Computed values

crystal	theory	remark	log10 of the per-collision reaction probability at 100 °C in the high-pressure limit	log10 of the per-collision reaction probability at 200 °C in the high-pressure limit	log10 of the per-collision reaction probability at 300 °C in the high-pressure limit	log10 of the per-collision reaction probability at 400 °C in the high-pressure limit
gas-phase CH3CH2I activation by Ni(PF3)3 through oxidative addition to yield Ni(C2H5)I(PF3)3	transition-state theory with Eckart tunneling on ωB97M-V//ωB97X-D3(BJ)	this method missed its lab check on rates; may be far slower at low pressure; backside and radical paths weren't searched	-14.9	-13.1	-11.9	-11.0
vapor-phase protonolysis of Ti(CH3CH(CH3)O)4 with HCOOH, yielding Ti(CH3CH(CH3)O)3(HCOO) + CH3CH(CH3)OH	transition-state theory with Eckart tunneling on ωB97M-V//ωB97X-D3(BJ)	this method missed its lab check on rates; overstated, as the saddle lies below the reactants	0.0	-0.1	-0.6	-1.3
gas-phase abstraction WH2Cp2 + Br → WHCp2 + HBr	transition-state theory with Eckart tunneling on ωB97M-V//ωB97X-D3(BJ)	not checked against measurements; in ωB97M-V at 300 °C it's limited by collisions, so only an upper bound; overstated, as the saddle lies below the reactants; strong spin-orbit coupling is left out	0.0	0.0	0.0	0.0
Sn(CH3)Cl3 + Al(CH3)3 → Sn(CH3)2Cl2 + Al(CH3)2Cl (gas-phase ligand exchange)	transition-state theory with Eckart tunneling on ωB97M-V//ωB97X-D3(BJ)	not checked against measurements; overstated, as the saddle lies below the reactants	-7.0	-6.8	-6.6	-6.5